D019 Ti3Sn (P63/mmc) was studied in BLYP, where its electronic density of states near the Fermi level (within about 0.4 eV) equals 1.268 states/eV per atom.
Within PBEsol, indium on the strontium site in NaCl-type strontia (1 of 16 replaced) is found to have a substitution energy of 4.07 eV.
Within HSE06, Pd substituting for Ru in Ta2RuCo5 (Cmmm) (1 in 4) is found to have an electronic density of states near the Fermi level (within about 0.4 eV) of 0.326 states/eV per atom.
Within PBEsol, a neutral gallium monovacancy (site 3 of 4) in monoclinic Al2Ga4N5P (Cm, monoclinic) (36 atoms per supercell) is found to have a computed HOMO-LUMO gap of 0.000 eV.
Within r2SCAN, monoclinic ordered Mg0.375Zn0.625O (Pm, monoclinic) is found to have a mean separation ⟨d⟩ between magnesium and its 4 closest neighbors of 1.965 Å.
A neutral gallium monovacancy (next to 1 N) in orthorhombic Ga3BNP3 (Amm2, orthorhombic) (32 atoms per supercell) was studied in vdW-DF3-opt2, where its computed HOMO-LUMO gap equals 0.000 eV.
tetragonal Pd3Sc2Y (P4/mmm, tetragonal) was studied in SevenNet-0 (machine-learned potential), where its compression modulus equals 103 GPa.
Within PBEsol, the (11-20) surface of Cu2AsCl (P3m1) (5.0 Å film) is found to have an E_surf of 0.22 J m⁻².
Within HSE12, the (001) surface of NbNiB2 (Pnma) (8.1 Å film) is found to have a workfunction of 4.63 eV.
Within r2SCAN, lutetium on the niobium site in tetragonal Nb4O5 (P42/nmc, tetragonal) (1 of 16 replaced) is found to have a length of lattice vector a of 6.682 Å, a unit-cell edge length c of 4.864 Å, an average of the 5 shortest interatomic distances from the doping site of 2.177 Å and a per-atom volume change ΔV/V_0 of 1.748 %.
Within MACE-MPA-0 (machine-learned potential), gallium on the mercury site in tetragonal SnHgNa2Se4 (I-4, tetragonal) (1 of 4 replaced) is found to have a substitution energy of -0.86 eV.
Rhodium on the vanadium site in B-vanadium(V) oxide (C2/c, monoclinic) (with 12.5% rhodium) was studied in r2SCAN, where its length of lattice vector a equals 12.03 Å, its lattice parameter b equals 4.646 Å, its unit-cell edge length c equals 5.281 Å, its average of the 3 shortest interatomic distances from the doping site equals 1.906 Å and its per-atom volume change ΔV/V_0 equals 0.798 %.
Niobium on the tantalum site in tetragonal WTaN (P4/nmm, tetragonal) (1 of 8 replaced) was studied in PET-MAD-S 1.6 (machine-learned potential), where its substitution energy equals -0.16 eV.
The (100) surface plane of orthorhombic ordered CdS0.4Te0.6 (Imm2, orthorhombic) (slab thickness = 4.4 Å) was studied in PBEsol, where its EA equals 3.55 eV.
Within PBEsol, Sb substituting for Si in Ni3Si (Pm-3m) (1 in 8) is found to have an electronic density of states near the Fermi level (within about 0.4 eV) of 0.584 states/eV per atom.
Within r2SCAN, manganese on the niobium site in tetragonal AlCoNb (I4mm, tetragonal) (1 of 9 replaced) (remark: doubtful: the cells may be in different spin or electronic states, so their differences needn't come from the stated change) is found to have an electronic density of states near the Fermi level (within about 0.4 eV) of 0.549 states/eV per atom, a DOS spin polarization near E_F of -0.59 % and a net spin magnetization integrated over the cell of 4.174 μB.
Within HSE06, a neutral indium-on-tellurium antisite (next to 1 Ga and 5 In) in tetragonal ordered In0.625Ga0.375Te (I4/mmm, tetragonal) (pure-element reservoirs, 32-atom supercell) (remark: doubtful: it includes the strain energy of another functional's geometry) is found to have an energy of formation of 0.99 eV.
Within DD-RSH-CAM, vanadium on the tin site in pyrochlore gadolinium stannate (1 of 8 replaced) is found to have a computed HOMO-LUMO gap of 5.492 eV, a net spin magnetization integrated over the cell of 57 μB and a maximum atom-resolved spin moment of 6.980 μB.
The (100) surface plane of orthorhombic VRb2Cl3F (Immm, orthorhombic) (slab thickness = 8.4 Å) was studied in r2SCAN (remark: not the ground state), where its net magnetic moment μ equals 0.43 μ_B/atom.
Within LDA, cubic CuZr4Se4S4 (F-43m, cubic) (remark: doubtful: it includes the strain energy of another functional's geometry) is found to have an E_f of -1.40 eV/atom.
Within PET-OMat-S (machine-learned potential), monoclinic PdIrCoY4 (P2/m, monoclinic) is found to have a compression modulus of 81 GPa.
A neutral zinc-on-lanthanum antisite in rhombohedral ZnAg2La (R-3m, rhombohedral) (32 atoms per supercell) was studied in r2SCAN, where its average nearest-neighbor outward relaxation at the defect site equals -0.013 Å and its maximum atomic displacement in the host lattice equals 0.423 Å.
Ca2ZnGa6 (C2/m) was studied in MACE-MPA-0 (machine-learned potential), where its lowest zone-center optical phonon frequency (negative if imaginary) equals 55.89 cm⁻¹.
Within PBEsol, In substituting for Pt in K3PtH5 (P4/mbm) (1 in 4) is found to have an average of the 4 shortest interatomic distances from the doping site of 1.767 Å and a per-atom volume change ΔV/V_0 of 6.758 %.
Within HISS, a (010) film of Ru3Ga2Al (about 13 Å thick ({110} on the underlying cubic axes)) is found to have a computed electronic band gap of 0.00 eV.
Within HSE06, tin on the gallium site in tetragonal Al2GaZr (I4/mmm, tetragonal) (1 of 9 replaced) is found to have an electronic density of states near the Fermi level (within about 0.4 eV) of 0.245 states/eV per atom.
Within HISS, the (001) surface plane of cubic IrAsTe (P213, cubic) (slab thickness = 6.2 Å) is found to have an ionization potential of 5.50 eV.
Within optB88-vdW, the (100) surface plane of tetragonal CoIrSrSi2 (I-4m2, tetragonal) (slab thickness = 6.0 Å) is found to have a workfunction of 3.49 eV.
monoclinic BiIn2Se (C2/m, monoclinic) was studied in r2SCAN, where its electronic density of states near the Fermi level (within about 0.4 eV) equals 0.340 states/eV per atom.
Within r2SCAN+D4, the (11-20) surface plane of trigonal TlBaAs (P3m1, trigonal) (slab thickness = 11.5 Å) is found to have an E_surf of 0.53 J m⁻².
orthorhombic Ni2CaO5 (Pmmn, orthorhombic) was studied in r2SCAN, where its length of lattice vector a equals 3.634 Å, its lattice parameter b equals 10.40 Å, its unit-cell edge length c equals 5.413 Å, its mass per unit volume equals 3.855 g cm⁻³, its average nearest-neighbor distance ⟨d_NN⟩ equals 1.798 Å and its shortest nearest-neighbor distance equals 1.475 Å.
Within HSE06, Nb4Mn5Al (P4/mmm) (remark: doubtful: it includes the strain energy of another functional's geometry) is found to have an E_f of 0.47 eV/atom.